First-principles data

DD-PBE0 on HSE06 geometries run on monoclinic HfO2 (P21/c), Nb on Hf's site next to interstitial N, charge -1, spin 1/2, about C1 symmetry, nucleus: Hf with 7 O at 2.03 to 2.86 Å and 1 N at 2.18 Å, 3.53 Å from the atom with the most spin (remark: hardly checked against measurements for such a metal; this charge is never the stable one; the isotropic part lacks core polarization) finished: Hf-177 isotropic HFCC = 28.1 MHz, ¹⁷⁷Hf anisotropic hyperfine parameter b (A∥ = a + 2b) = 0.73 MHz
r2SCAN molecular dynamics run on GaSb (F-43m), recoiling Sb atom, bonded to 4 Ga, 144-atom cell at 0 K, kicked along [1 0.08 0.09], 55° from pointing at a bonded neighbour, on a line that passes 1.6 Å from the Ga atom 4.8 Å ahead, one trajectory after a recoil of 13.1 eV finished: instantaneous KE of the primary recoil (t = 7.68 fs) = 12.54 eV, instantaneous KE of the primary recoil (t = 10.2 fs) = 12.15 eV, instantaneous KE of the primary recoil (t = 15.38 fs) = 11.15 eV, instantaneous KE of the primary recoil (t = 23.63 fs) = 9.41 eV, instantaneous KE of the primary recoil (t = 35.83 fs) = 7.46 eV, instantaneous KE of the primary recoil (t = 53.03 fs) = 5.85 eV
RPBE//rev-vdW-DF2 run on reaction Ru(acac)2(CO)2* → Ru(acac)(CO)2* + acac* on Al-terminated RuAl(100) precovered with 1.9 acac per nm², 1.61 nm² cell, acac: acetylacetonate (remark: the barrier may be far too high, as the path may not begin at the reactant's lowest pose; the clean surface was searched harder than the layer; it binds differently on the clean surface) finished: transition-state energy relative to that on the clean surface, both referenced to the gas phase = 2.11 eV
DFT (r2SCAN) run on Au impurity in the bcc-Mo Σ3(110) twist GB, one solute atom per 0.84 nm² (remark: only its sign was checked against measurements) finished: Rice-Wang ΔW_sep per solute, most favorable free-surface site on either side of the fracture (< 0 embrittling) = -1.28 eV, change in work of separation per area, solute in the most favourable surface site on either side of the fracture = -0.24 J m⁻²
ωB97X-D3(BJ) run on gaseous PdCl2(tmeda)⁻, doublet, anion of: dichloro(tetramethylethylenediamine)palladium finished: Pd–Cl distance (center to ligand) = 2.483 Å, Pd–N distance (center to ligand) = 2.346 Å, Cl-Pd-Cl bond angle = 107 deg, smallest Cl–Pd–N bond angle = 88 deg, largest Cl–Pd–N bond angle = 163 deg, N-Pd-N bond angle = 78 deg
HSE06 (partly with r2SCAN force constants) + T-matrix and Boltzmann transport run on argutite (germanium dioxide), vacancy on the O sublattice, neutral, 1e20 defects/cm³, 300 K, relaxation-time approximation (remark: the same calculation in r2SCAN missed its lab check; a lower structure may have been missed; this charge state may not be the stable one) finished: frequency below which phonons contribute 50% of κL = 4.1 THz, cutoff phonon mean free path for 50% accumulation of κ_lat = 33 nm
optB88-vdW//rev-vdW-DF2 run on the reaction AlH(CH3)2* → Al(CH3)2* + H* on Al/Co-terminated CoAl(110) precovered with 3.3 CH2CHCH2 per nm², 0.91 nm² cell (remark: the same calculation in rev-vdW-DF2 missed its lab check on clean surfaces' barriers) finished: reaction barrier measured from the adsorbed reactant = 0.19 eV, activation energy of the reverse reaction from the separately adsorbed products = 0.43 eV, transition-state energy referenced to the vapor-phase reactant = -2.14 eV, transition-state energy relative to that on the clean surface, both referenced to the gas phase = 0.30 eV
rev-vdW-DF2 run on heterobilayer of ZrSSe over ZrS2, stacked AbC CaB, with atomic planes S, Zr, Se from the bottom up in the upper layer, sites lettered from the bottom, anions in capitals, strained to a common lattice (remark: not checked against measurements; sensitive to the choice of valence shells) finished: stacking energy relative to AbC AbC = 75.65 meV per unit cell, spacing of the atomic planes bounding the van der Waals gap = 3.445 Å
hybrid DFT (HSE06) run on wurtzite GaN (P63mc), F on N's site next to Mn on Ga's site, charge +1, spin 5/2, about Cs symmetry finished: integrated spin density summed over all F sites = 0.06 electrons, integrated spin density summed over all Ga sites = 0.09 electrons, integrated spin density summed over all Mn sites = 4.59 electrons, integrated spin density summed over all N sites = 0.26 electrons
HSE06 on r2SCAN geometries run on a-InZnO (In:Zn = 1:1), O atom (bonded to 2 In and 2 Zn at 1.96 to 2.22 Å), defect-free, quenched sample 5 (remark: such values missed their lab check; a learned potential made the glass) finished: NQCC C_Q for ¹⁷O = 3.93 MHz
r2SCAN+rVV10 + harmonic transition-state theory on rescaled r2SCAN geometries and vibrations run on titanium diboride (#191), interstitial Cl diffusion, in the fastest direction, within the (001) plane (remark: not checked against measurements; the barrier for three-dimensional diffusion is at rougher settings; one hop wasn't confirmed by a DFT saddle, so a barrier may be higher; most of the impurity would be trapped at vacancies, so a measured diffusivity would be lower) finished: log10 of the diffusion coefficient in m²/s at 100 °C = -21.9, log10 of the diffusion coefficient in m²/s at 400 °C = -15.0, log10 of the diffusion coefficient in m²/s at 800 °C = -11.8, diffusion activation energy Q (from the slope of the Arrhenius plot at 400 °C) = 1.14 eV, common logarithm of the diffusion frequency factor D₀ in m²/s at 400 °C = -6.4
HISS + transition-state theory with a kT/h prefactor run on normally bonded Si-Si pair close to the interface in SiO2-on-Si(001) model 3, 1.6 Å into the Si from interface 1, total charge 0, reaction: Si-Si + HCl → Si-Cl + H-Si (remark: one path at one site in one model; more than one step, with one saddle converged; not checked against measurements) finished: base-10 logarithm of the zero-point-corrected forward rate in s⁻¹ at 125 °C = -6.9, base-10 logarithm of the zero-point-corrected forward rate in s⁻¹ at 400 °C = 1.4, zero-point-corrected log10 of the reverse reaction rate in s⁻¹ at 125 °C = -0.6, zero-point-corrected log10 of the reverse reaction rate in s⁻¹ at 400 °C = 5.2